Computed values

formula  system  functional  remark  energy of the unreacted molecule adjacent to the bond vs. the isolated molecule and guest-free glass [eV]
Al2O3 in the amorphous state  reaction Al-O + H2S → Al-SH + H-O of one molecule with one Al-O bond, one scissile bond of 1.77 Å selected for a low-lying transition state, with 4 O around the target Al and 3 Al around the leaving O, whose other bonds are at 91° and 138° to it  rev-vdW-DF2 on r²SCAN+rVV10 geometries  not checked against measurements; a learned potential made the glass; the search is unsure in glasses with a metal  0.62
amorphous SiOCN with 11 at.% H (Si40O40N18C10H14 model)  reaction Si-N + H2 → Si-H + H-N of one molecule with one Si-N bond, single representative site, bond length 1.73 Å, nearest neighbors 2 O, 1 N and 1 C for the attacked Si and 3 Si for the leaving N, Si–N–Si angles of 116° and 118° with the breaking bond  rev-vdW-DF2 on r²SCAN+rVV10 geometries  not checked against measurements; the glass is a bond-switching model  -0.17
amorphous Hf2Si2O5N2  reaction Si-N + H2O → Si-OH + H-N of one molecule with one Si-N bond, at one 1.69 Å bond picked for a low transition state, with the attacked Si bonded to 3 O and 1 N, and the leaving N to 1 Si and 3 Hf at angles of 95°, 97° and 138° to the bond  r²SCAN on r²SCAN+rVV10 geometries  not checked against measurements; a learned potential made the glass; other bonds change too; the search is unsure in glasses with a metal  -0.52
phosphosilicate glass with one P to eight Si (modelled as Si32P4O74)  reaction Si-O + HBr → Si-Br + H-O of one molecule with one Si-O bond, at one 1.61 Å bond picked as typical, with the attacked Si bonded to 4 O, and the leaving O to 2 Si at an angle of 162° to the bond  PBE0-D3(BJ) on r²SCAN+rVV10 geometries  not checked against measurements; the glass is a bond-switching model  -0.39
a-C:H with a hydrogen content of 36 at.% (simulation cell C96H54)  reaction C=C + H2O → C(OH)-CH of one molecule with one C=C bond, at one 1.33 Å bond picked as typical, with the attacked C bonded to 3 C, and the double bond's other C to 3 C at angles of 108° and 125° to the bond  r²SCAN+rVV10  not checked against measurements; the glass is a bond-switching model  -0.19
hydrogenated amorphous SiC with 42 atomic percent hydrogen (simulated as Si40C44H60)  reaction Si-CH3 + HF → Si-F + CH4 of one molecule with one Si-CH3 bond, one typical scissile bond (1.88 Å), attack at Si bearing 1 H and 3 C, leaving-group C attached to 3 H and 1 Si at 109°, 111° and 115° to the scissile bond  r²SCAN+rVV10  not checked against measurements; the glass is a bond-switching model  0.12
borophosphosilicate glass with three B and two P to 14 Si (modelled as Si28B6P4O75)  reaction P-O + H2O → P-OH + H-O of one molecule with one P-O bond, at one 1.56 Å bond picked as typical, with the attacked P bonded to 4 O, and the leaving O to 1 P and 1 Si at an angle of 147° to the bond  PBE0-D3(BJ) on r²SCAN+rVV10 geometries  not checked against measurements; the glass is a bond-switching model; other bonds change too  -0.65
amorphous SiCN:H with a hydrogen content of 39 at.% (simulation cell Si36N22C28H54)  reaction Si-H + NH3 → Si-NH2 + H2 of one molecule with one Si-H bond, cleavage of one typical 1.49 Å bond between the attacked Si (bonded to 2 H, 2 C) and H (bonded to 1 Si)  rev-vdW-DF2 on r²SCAN+rVV10 geometries  not checked against measurements; the glass is a bond-switching model; includes a lasting rearrangement of the glass  -0.23
GeO2 in the amorphous state  reaction Ge-O + H2O → Ge-OH + H-O of one molecule with one Ge-O bond, single reaction site picked for a low TS: breaking bond 1.75 Å, first shell of attacked Ge 4 O, first shell of leaving O 2 Ge, angle at leaving atom 126°  r²SCAN on r²SCAN+rVV10 geometries  not checked against measurements; a learned potential made the glass  -0.60
organosilicate glass (SiCOH) with two methyl groups to three Si (modelled as Si27C18O45H54)  reaction Si-CH3 + H2 → Si-H + CH4 of one molecule with one Si-CH3 bond, at one 1.83 Å bond picked for a low transition state, with the attacked Si bonded to 3 O and 1 C, and the leaving C to 3 H and 1 Si at angles of 110°, 111° and 113° to the bond  r²SCAN on r²SCAN+rVV10 geometries  not checked against measurements; the glass is a bond-switching model  0.04
organosilica glass (SiCOH) with Si:CH3 = 3:1 (model composition Si30C10O55H30)  reaction Si-O + NH3 → Si-NH2 + H-O of one molecule with one Si-O bond, single reaction site picked for a low TS: breaking bond 1.63 Å, first shell of attacked Si 4 O, first shell of leaving O 2 Si, angle at leaving atom 126°  r²SCAN on r²SCAN+rVV10 geometries  not checked against measurements; the glass is a bond-switching model  -0.26
hydrogenated amorphous silicon nitride (a-SiN:H, 20 at.% H, Si44N62H26 supercell)  reaction Si-N + HF → Si-F + H-N of one molecule with one Si-N bond, one 1.78 Å bond, chosen for its low-lying saddle point, between the attacked Si (bonded to 4 N) and the leaving N (bonded to 1 H and 2 Si, at 112° and 133° to the bond)  r²SCAN+rVV10  not checked against measurements; the glass is a bond-switching model  -0.61
organosilicate glass (SiCOH) with 25% of the bridging O atoms replaced by CH2 (Si32C16O48H32 supercell)  reaction Si-C + H2 → Si-H + H-C of one molecule with one Si-C bond, single typical site: bond length 1.87 Å, Si under attack with 1 O and 3 C neighbors, departing C with 2 H and 2 Si neighbors and angles to the bond of 109°, 110° and 116°  PBE0-D3(BJ) on r²SCAN+rVV10 geometries  not checked against measurements; the glass is a bond-switching model  -0.11
amorphous SiBCN with 8 at.% H (Si28B24N54C8H10 model)  reaction Si-N + H2 → Si-H + H-N of one molecule with one Si-N bond, for one 1.97 Å bond chosen for a low-energy transition state, attacked Si bonded to 4 N, leaving N bonded to 1 B and 3 Si at 82°, 106° and 126° to that bond  r²SCAN+rVV10  not checked against measurements; the glass is a bond-switching model; this glass's gap and easiest reactions may be those of defects  -0.12
amorphous SiO2 with one OH group per six Si atoms (Si36O75H6 model)  reaction Si-O + H2 → Si-H + H-O of one molecule with one Si-O bond, representative scissile bond of 1.61 Å, attacked Si center 4-fold coordinated by O, departing O 2-fold by Si with a bond angle of 157°  PBE0-D3(BJ) on r²SCAN+rVV10 geometries  not checked against measurements; the glass is a bond-switching model  0.35
Si2N2O in the amorphous state  reaction Si-O + HCl → Si-Cl + H-O of one molecule with one Si-O bond, single typical site: bond length 1.64 Å, Si under attack with 1 O and 3 N neighbors, departing O with 2 Si neighbors and a bond angle of 126°  r²SCAN on r²SCAN+rVV10 geometries  not checked against measurements; a learned potential made the glass  0.31
hydrogen-free silicon oxycarbide glass with 9 atomic percent carbon (simulated as Si42C10O64)  reaction Si-C + H2 → Si-H + H-C of one molecule with one Si-C bond, local environment of one typical 1.92 Å bond: 2 O and 2 C around the attacked Si, 4 Si around the leaving C, whose remaining bonds make 100°, 110° and 113° with that bond  PBE0-D3(BJ) on r²SCAN+rVV10 geometries  not checked against measurements; the glass is a bond-switching model  1.32
hydrogenated amorphous Si network (H12Si108) in which 10% of the atoms are H  reaction Si-H + H2 → Si-H + H2 of one molecule with one Si-H bond, for a typical Si–H bond of 1.5 Å, d(Si–H) = 1.50 Å and d(Si–Si) = 2.38, 2.39, 2.41 Å at the attacked Si, departing H coordinated to 1 Si  r²SCAN+rVV10  not checked against measurements; a learned potential made the glass; some cells of the glass have a lower form  0.13
amorphous Ga2O3  reaction Ga-O + H2O → Ga-OH + H-O of one molecule with one Ga-O bond, at one 1.79 Å bond picked for a low product, with the attacked Ga bonded to 4 O, and the leaving O to 2 Ga at an angle of 103° to the bond  r²SCAN on r²SCAN+rVV10 geometries  not checked against measurements; a learned potential made the glass; other bonds change too; the search is unsure in glasses with a metal  -0.76
HfO2 in the amorphous state  reaction Hf-O + H2 → Hf-H + H-O of one molecule with one Hf-O bond, one scissile bond of 2.35 Å selected for a low-lying transition state, with 6 O around the target Hf and 3 Hf around the leaving O, whose other bonds are at 101° and 139° to it  r²SCAN+rVV10  not checked against measurements; a learned potential made the glass; the search is unsure in glasses with a metal  0.45
SiO2 in the amorphous state  reaction Si-O + HBr → Si-Br + H-O of one molecule with one Si-O bond, representative scissile bond of 1.61 Å, attacked Si center 4-fold coordinated by O, departing O 2-fold by Si with a bond angle of 158°  r²SCAN on r²SCAN+rVV10 geometries  not checked against measurements; a learned potential made the glass  -0.01
Si52N56H16 model of Si-rich a-SiN:H with 13% hydrogen content  reaction Si-N + HF → Si-F + H-N of one molecule with one Si-N bond, single site chosen for low TS energy: bond length 1.78 Å, attacked Si bound to 3 N and 1 Si, leaving N bound to 3 Si, Si–N–Si angles of 103° and 113° to the reacting bond  r²SCAN+rVV10  not checked against measurements; the glass is a bond-switching model  -0.56
amorphous HfSiO4  reaction Hf-O + H2 → Hf-H + H-O of one molecule with one Hf-O bond, at one 2.24 Å bond picked as typical, with the attacked Hf bonded to 6 O, and the leaving O to 1 Si and 2 Hf at angles of 104° and 127° to the bond  PBE0-D3(BJ) on r²SCAN+rVV10 geometries  not checked against measurements; a learned potential made the glass; the search is unsure in glasses with a metal  -0.10
amorphous Si44O66 cell representing SiOₓ at x = 1.5  reaction Si-Si + NH3 → Si-NH2 + H-Si of one molecule with one Si-Si bond, single site chosen for a low-energy TS: bond length 2.42 Å, Si under attack bound to 2 O and 2 Si, departing Si bound to 2 O and 2 Si with angles of 101°, 105° and 125° to that bond  PBE0-D3(BJ) on r²SCAN+rVV10 geometries  not checked against measurements; the glass is a bond-switching model; other bonds change too  -0.23
amorphous Si30B8O72 (borosilicate glass, 4 B : 15 Si)  reaction Si-O + HF → Si-F + H-O of one molecule with one Si-O bond, single reaction site chosen for low E_product, 1.63 Å bond, first shell of attacked Si: 4 O, of leaving O: 1 B and 1 Si, θ(Si–O–B) = 137°  PBE0-D3(BJ) on r²SCAN+rVV10 geometries  not checked against measurements; the glass is a bond-switching model  -0.15